DFT results

| formula | symmetry | case | functional | remark | result |
|---|---|---|---|---|---|
| anti-K2NiF4-type Ca4Bi2O | - | [001], [110] shear strain component = +6.75% | hybrid DFT (HSE06) | - | calculated band-gap energy 1.3 eV |
| RhPdO2 delafossite | - | -3% [11-20] uniaxial strain, lateral dimensions fixed | PET-OMat-S (machine-learned potential) | - | energy relative to the unstrained structure 8.073 meV atom⁻¹; uniaxial stress (+ tensile, − compressive) -7.170 GPa |
| Sr2RuHgO6 | C2/m | on the lattice of Sr2RuZnO6 | DFT (PBEsol) | - | lowest zone-centre optic mode frequency (negative when imaginary) -124.0 cm⁻¹ |
| Ca4MgTe5 | No. 71 | under biaxial strain of -1% in the (001) plane | hybrid DFT (HSE06) | - | calculated direct gap E_g,dir 2.610 eV |
| fergusonite LuNbO4 | No. 15 | uniaxial [100] strain of +1.6% | r2SCAN+D3(BJ)-ATM | - | mean clamped-ion dielectric constant 4.600; mean long-wavelength refractive index 2.145 |
| Cs2Ag2HfSeS3 | No. 1 | - | DFT (PBEsol) | - | G_H 14.74 GPa; polycrystalline Young's modulus (Hill) 37.20 GPa; largest normal-mode wavenumber at the simulation cell's Brillouin-zone center 358.8 cm⁻¹; alloy formation enthalpy from the C222 parent compounds Cs2Ag2HfSe4 and Cs2Ag2HfS4 0.751 meV atom⁻¹; Poisson's ratio (Voigt–Reuss–Hill average) 0.262; longitudinal sound speed in the polycrystalline material 2.907 km/s |
| CoInSn4 | No. 123 | - | DFT (PBEsol) | - | lowest zone-centre optic mode frequency (negative when imaginary) 24.00 cm⁻¹ |
| CsKPtH2 | No. 160 | - | WC | - | cell volume per atom 27 A^3/atom |
| CuAl | Pm-3m | +2.4% biaxial strain in the (001) plane | DFT (r2SCAN) | - | D(E) averaged from about 0.2 eV below to about 0.2 eV above E_F 0.267 states/eV per atom; mean Fermi velocity ⟨v_F⟩ 9.408 10⁵ m/s; half-trace of the in-plane stress tensor (compression negative) -0.712 GPa |
| LaPdGe2Sn | I4mm | - | hybrid DFT (HSE06) | - | bulk modulus B 89 GPa |
| Ti3Nb | Amm2 | - | OFR2 | - | cell volume per atom 17 A^3/atom |
| TiTaC2 | No. 164 | - | r2SCAN+rVV10 | - | cell volume per atom 11 A^3/atom |
| PtPd6Au | No. 225 | - | DFT (PBEsol) | without LO-TO splitting | ω_max(Γ) 228 cm⁻¹ |
| Sr5CaGeO8 | No. 71 | - | r2SCAN+D3(BJ)-ATM | - | mean clamped-ion dielectric constant 3.419; mean long-wavelength refractive index 1.849 |
| Nb2AlC | No. 160 | - | DFT (LDA) | doubtful: it includes the strain energy of another functional's geometry | E_form -0.6 eV per atom |
| TiPd2Cd | No. 123 | - | vdW-DF-cx | - | D(E) averaged from about 0.2 eV below to about 0.2 eV above E_F 0.838 states/eV per atom; mean Fermi velocity ⟨v_F⟩ 3.172 10⁵ m/s |